Computed values

B3LYP-D4/C-PCM with no outer waters predicts that aqueous [Ta(C6H6NO6)(OH)2(H2O)] (pentagonal bipyramidal, singlet, ligand bound by 1 amine N and 3 carboxyl O; ligand, in any protonation state: nitrilotriacetate) has a O-H bond length of the most positive H of 0.972 Å, a zero-point energy of 483.7 kJ/mol and a coordination number of Ta of 7. B3LYP-D4/C-PCM with no outer waters gives the [Ru(NO₃)(OH)₃(H₂O)₂] species in an aqueous medium (octahedral, triplet, ligand bound by 1 O; ligand, in any protonation state: nitrate) a O-H bond length of the most positive H of 0.973 Å, a zero-point energy of 282.3 kJ/mol and a coordination number of Ru of 6.